Computed values

Ru2IrCo3 (Amm2), In on the Ru site (In_Ru) (site 1 of 2), site fraction 1/12 / BEEF-vdW (remark: doubtful: it includes the strain energy of another functional's geometry) / ΔE_sub: 0.54 eV
RbFeSe2 (C2/c), Cl on the Se site (Cl_Se), site fraction 1/16 / SCAN0 / calculated largest eigenvalue gap in the neighborhood of the Fermi level: 3.202 eV / calculated occupied-unoccupied gap: 3.202 eV / net spin magnetic moment per cell: 1 μ_B / maximum spin magnetic moment on a single atom: 3.859 μ_B
Nb5Pd2 (I4/mmm), neutral Pd-on-Nb antisite (Pd_Nb) (next to 9 Nb and 5 Pd), 35-atom supercell / r2SCAN meta-GGA / electronic DOS in a window of about ±0.4 eV centered on the Fermi energy: 0.898 states/eV per atom
Li2BeGeSe4 (I-4) / AM05 / effective mass of electrons: 0.70 mₑ